{"compound": "wurtzite AlN", "space_group": "P63mc", "system": "Y on Al's site next to interstitial H, charge -1", "method": "r²SCAN", "remark": "such values missed their lab check", "mean N 1s BE shift vs. defect-free bulk in the initial-state approximation (2 atoms 2.1 Å from the defect centre, lower-valued of 2 groups at this distance) [eV]": -1.23, "initial-state chemical shift of the nitrogen 1s binding energy, referenced to the perfect lattice, for the atom with the higher value of 2 distinct kinds lying 2.1 Å from the centre of the defect [eV]": -0.86, "N 1s binding energy shift from the defect-free crystal in the initial-state approximation, for one atom 2.9 Å from the defect centre (lower value of 2 site types at this distance) [eV]": -0.92, "initial-state ΔEB(N 1s) w.r.t. perfect crystal (avg. of 2 atoms at r = 2.9 Å from defect center, higher-valued of 2 site types at this r) [eV]": -0.62, "N 1s initial-state CLS (binding-energy scale, perfect-crystal reference) of one atom at a distance of 3.2 Å from the defect centre [eV]": -1.09, "N 1s initial-state CLS (binding-energy scale, perfect-crystal reference) of one atom at a distance of 3.4 Å from the defect centre [eV]": 0.04}